With r2SCAN+rVV10, we obtain for single-layer α-In2Se3-structured Ga2S2Se with atomic planes S/Ga/Se/Ga/S from the bottom up (uniform switching path, fixed lattice constants, at the barrier top) (remark: not checked against measurements) a r(Ga–Se) at the 4-coordinate Ga site of 2.31 angstrom, a min. Ga-S bond length (Ga CN 4) of 2.32 angstrom, a max d(Ga-S) for CN(Ga) = 4 of 2.36 angstrom, a min. Ga-S bond length (Ga CN 6) of 2.32 angstrom, a max d(Ga-S) for CN(Ga) = 6 of 2.38 angstrom and a min. Ga-Se bond length (Ga CN 6) of 2.36 angstrom.